Computed values

a-InGaZnO (In:Ga:Zn = 2:1:1), Ga atom (bonded to 4 O at 1.82 to 1.86 Å), sample 5, generated by quenching, no defect introduced; r²SCAN (remark: such values missed their lab check; a learned potential made the glass); C_Q (e²qQ/h) of ⁷¹Ga: 18.9 MHz; asymmetry parameter η of the electric field gradient tensor: 0.75
InGaZnO₄ (amorphous, quench rate = 3 K/ps), Ga atom (bonded to 5 O; 3.72 Å from the defect) at interstitial H (charge -1; as H on metal; nearest metals Zn at 1.8 Å, In at 1.9 Å, Zn at 2.5 Å, In at 3.4 Å and Zn at 3.5 Å); LAK on r2SCAN geometries (remark: such values missed their lab check; a learned potential made the glass; usually not the lowest form at this charge; includes a lasting rearrangement of the glass); C_Q (e²qQ/h) of ⁷¹Ga: 25.1 MHz
a-InGaZnO (In:Ga:Zn = 2:3:1), Ga atom (bonded to 5 O; 3.07 Å from the defect) at interstitial H (charge -1; as H on metal; nearest metals Ga at 1.5 Å, Ga at 1.9 Å, Ga at 3.1 Å, Ga at 3.6 Å and In at 3.8 Å); r²SCAN (remark: such values missed their lab check; a learned potential made the glass; usually not the lowest form at this charge; includes a lasting rearrangement of the glass); C_Q (e²qQ/h) of ⁷¹Ga: 20.0 MHz; asymmetry parameter η of the electric field gradient tensor: 0.74
am-Ga₂O₃, Ga atom (bonded to 6 O; to 5 O without the defect; 3.56 Å from the defect) at interstitial H (charge -1; as a hydroxyl; nearest metals Ga at 2.4 Å, Ga at 2.4 Å, Ga at 2.8 Å, Ga at 3.2 Å and Ga at 3.4 Å); LAK on r2SCAN geometries (remark: such values missed their lab check; a learned potential made the glass; metals trap two of the electrons, and in HSE06 such forms are almost never as stable as charge +1; includes a lasting rearrangement of the glass); C_Q (e²qQ/h) of ⁷¹Ga: 6.8 MHz
a-InGaZnO (In:Ga:Zn = 2:2:1), Ga atom (bonded to 4 O; 2.39 Å from the defect) at interstitial H (charge -1; as H on metal; nearest metals Ga at 1.6 Å, Ga at 2.4 Å, Zn at 2.5 Å, Zn at 3.0 Å and In at 3.5 Å); LAK on r2SCAN geometries (remark: such values missed their lab check; a learned potential made the glass; usually not the lowest form at this charge; includes a lasting rearrangement of the glass); C_Q (e²qQ/h) of ⁷¹Ga: 27.2 MHz
a-InGaZnO (In:Ga:Zn = 3:1:1), Ga atom (bonded to 5 O; to 4 O without the defect; 3.01 Å from the defect) at an O vacancy holding two H (charge +2; as one H on metal and a hydroxyl; the missing O was bonded to 3 In and 1 Ga; nearest metals Ga at 1.7 Å, In at 2.3 Å, In at 2.6 Å, In at 2.9 Å and In at 3.3 Å); r²SCAN (remark: such values missed their lab check; a learned potential made the glass; the sign means little, as η is near 1); C_Q (e²qQ/h) of ⁷¹Ga: -16.0 MHz; asymmetry parameter η of the electric field gradient tensor: 0.93
a-InGaZnO (In:Ga:Zn = 1:2:1), Ga atom (bonded to 5 O; 3.88 Å from the defect) at interstitial H (charge -1; as a hydroxyl; nearest metals Ga at 2.5 Å, Ga at 2.6 Å, Ga at 2.6 Å, In at 2.7 Å and Ga at 3.4 Å); r²SCAN (remark: such values missed their lab check; a learned potential made the glass; metals trap two of the electrons, and in HSE06 such forms are almost never as stable as charge +1; includes a lasting rearrangement of the glass; the sign means little, as η is near 1); C_Q (e²qQ/h) of ⁷¹Ga: 10.1 MHz; asymmetry parameter η of the electric field gradient tensor: 0.99
In-Ga-O in the amorphous phase (In:Ga at. ratio 1:1), Ga atom (bonded to 4 O at 1.82 to 1.90 Å) (the higher in coupling of 2 such), sample 4, generated by quenching, no defect introduced; HSE06 on r2SCAN geometries (remark: such values missed their lab check; a learned potential made the glass); C_Q (e²qQ/h) of ⁷¹Ga: 25.4 MHz
amorphous In-Ga oxide (In:Ga = 1:5), Ga atom (neighbours O at 1.82, 1.90, 1.97 and 1.98 Å; H at 1.74 Å; nearest metal Ga at 2.79 Å; 1.74 Å from the defect) at interstitial H (charge -1; as H on metal; nearest metals Ga at 1.7 Å, In at 2.0 Å, Ga at 3.1 Å, Ga at 3.2 Å and Ga at 3.2 Å); LAK on r2SCAN geometries (remark: such values missed their lab check; a learned potential made the glass; usually not the lowest form at this charge; includes a lasting rearrangement of the glass); C_Q (e²qQ/h) of ⁷¹Ga: -6.3 MHz; asymmetry parameter η of the electric field gradient tensor: 0.52
a-InGaZnO (In:Ga:Zn = 1:4:1), Ga atom (bonded to 4 O; 3.55 Å from the defect) at an O vacancy (charge +2; the missing O was bonded to 1 In and 2 Ga; nearest metals Ga at 1.7 Å, Ga at 2.1 Å, In at 2.8 Å, Zn at 3.0 Å and Ga at 3.4 Å); LAK on r2SCAN geometries (remark: such values missed their lab check; a learned potential made the glass); C_Q (e²qQ/h) of ⁷¹Ga: 34.5 MHz
a-InGaZnO (In:Ga:Zn = 4:1:1), Ga atom (bonded to 4 O at 1.80 to 1.91 Å), sample 1, generated by quenching, no defect introduced; LAK on r2SCAN geometries (remark: such values missed their lab check; a learned potential made the glass); C_Q (e²qQ/h) of ⁷¹Ga: 24.4 MHz
a-InGaZnO (In:Ga:Zn = 5:1:6), Ga atom (bonded to 5 O; 3.58 Å from the defect) at an O vacancy holding one H (charge -1; as H on metal; the missing O was bonded to 3 In; nearest metals In at 1.9 Å, In at 2.2 Å, In at 2.4 Å, In at 2.5 Å and Ga at 3.6 Å); LAK on r2SCAN geometries (remark: such values missed their lab check; a learned potential made the glass; it may ionize in a larger cell; metals trap two of the electrons, and in HSE06 such forms are almost never as stable as charge +1; includes a lasting rearrangement of the glass); C_Q (e²qQ/h) of ⁷¹Ga: -25.5 MHz
a-InGaZnO (In:Ga:Zn = 1:1:2), Ga atom (bonded to 4 O at 1.80 to 1.91 Å), sample 4, generated by quenching, no defect introduced; r2SCAN with semicore states (remark: such values missed their lab check; a learned potential made the glass); C_Q (e²qQ/h) of ⁷¹Ga: 19.8 MHz
a-InGaZnO (In:Ga:Zn = 2:1:2), Ga atom (neighbours O at 1.89, 1.95, 1.96 and 2.00 Å; H at 1.69 Å; nearest metal In at 2.96 Å; 1.69 Å from the defect) at an O vacancy holding two H (charge 0; as two H on metals; the missing O was bonded to 2 In, 1 Ga and 1 Zn; nearest metals Zn at 1.9 Å, In at 2.2 Å, Ga at 2.3 Å, In at 2.6 Å and Zn at 3.1 Å); r²SCAN (remark: such values missed their lab check; a learned potential made the glass; includes a lasting rearrangement of the glass); C_Q (e²qQ/h) of ⁷¹Ga: 20.8 MHz; asymmetry parameter η of the electric field gradient tensor: 0.12
Ga-Zn-O in the amorphous phase (Ga:Zn at. ratio 2:1), Ga atom (bonded to 4 O at 1.85 to 1.89 Å), sample 1, generated by quenching, no defect introduced; r²SCAN (remark: such values missed their lab check; a learned potential made the glass); C_Q (e²qQ/h) of ⁷¹Ga: -9.3 MHz; asymmetry parameter η of the electric field gradient tensor: 0.72
amorphous Ga-Zn oxide (Ga:Zn = 1:2), Ga atom (bonded to 5 O; 3.77 Å from the defect) at interstitial H (charge -1; as H on metal; nearest metals Zn at 1.6 Å, Zn at 1.7 Å, Zn at 2.9 Å, Ga at 3.0 Å and Zn at 3.2 Å); LAK on r2SCAN geometries (remark: such values missed their lab check; a learned potential made the glass; usually not the lowest form at this charge); C_Q (e²qQ/h) of ⁷¹Ga: -13.6 MHz
In-Ga-O in the amorphous phase (In:Ga at. ratio 1:2), Ga atom (bonded to 4 O; to 5 O without the defect; 3.27 Å from the defect) at an O vacancy holding two H (charge 0; as two H on metals; the missing O was bonded to 1 In and 2 Ga; nearest metals Ga at 1.9 Å, In at 2.4 Å, In at 3.1 Å, Ga at 3.3 Å and Ga at 3.4 Å); HSE06 on r2SCAN geometries (remark: such values missed their lab check; a learned potential made the glass; includes a lasting rearrangement of the glass); C_Q (e²qQ/h) of ⁷¹Ga: 14.8 MHz
a-InGaZnO (In:Ga:Zn = 2:1:3), Ga atom (bonded to 4 O at 1.82 to 1.90 Å), sample 2, generated by quenching, no defect introduced; LAK on r2SCAN geometries (remark: such values missed their lab check; a learned potential made the glass); C_Q (e²qQ/h) of ⁷¹Ga: 18.6 MHz
amorphous In-Ga-Zn oxide (In:Ga:Zn = 1:3:2), Ga atom (with a share of the trapped electrons; neighbours O at 1.94, 1.97 and 1.98 Å; nearest metal Zn at 2.46 Å; 1.47 Å from the defect) at an O vacancy (charge 0; the missing O was bonded to 1 In, 1 Ga and 2 Zn; nearest metals Ga at 1.5 Å, Zn at 1.5 Å, Zn at 2.3 Å, In at 2.7 Å and Ga at 3.4 Å); HSE06 on r2SCAN geometries (remark: such values missed their lab check; a learned potential made the glass); C_Q (e²qQ/h) of ⁷¹Ga: -27.1 MHz; asymmetry parameter η of the electric field gradient tensor: 0.43
a-InGaZnO (In:Ga:Zn = 1:1:4), Ga atom (bonded to 4 O; 3.81 Å from the defect) (the lower in coupling of 2 such) at interstitial H (charge -1; as H on metal; nearest metals Zn at 1.6 Å, Zn at 1.7 Å, Zn at 2.9 Å, Ga at 3.2 Å and In at 3.5 Å); LAK on r2SCAN geometries (remark: such values missed their lab check; a learned potential made the glass; usually not the lowest form at this charge; includes a lasting rearrangement of the glass); C_Q (e²qQ/h) of ⁷¹Ga: -19.0 MHz
a-InGaZnO (In:Ga:Zn = 3:2:1), Ga atom (bonded to 4 O at 1.83 to 1.86 Å), sample 2, generated by quenching, no defect introduced; r2SCAN with semicore states (remark: such values missed their lab check; a learned potential made the glass; the sign means little, as η is near 1); C_Q (e²qQ/h) of ⁷¹Ga: -12.3 MHz
a-InGaZnO (In:Ga:Zn = 10:1:1), Ga atom (bonded to 5 O at 1.90 to 1.97 Å), sample 3, generated by quenching, no defect introduced; LAK on r2SCAN geometries (remark: such values missed their lab check; a learned potential made the glass); C_Q (e²qQ/h) of ⁷¹Ga: 14.8 MHz